[r2SCAN] BHf₂In in P6₃/mmc, #194: theoretical density = 10.57 g/cm³, energy above the convex hull of competing phases = 61 meV per atom, cohesive energy = 5.87 eV per atom, density of states at the Fermi level = 0.48 per eV per atom
[r²SCAN+rVV10] Be₂CuGaS₄ in I4̄2m, #121: theoretical density = 3.56 g/cm³, energy above the convex hull of competing phases = 26 meV per atom, cohesive energy = 4.35 eV per atom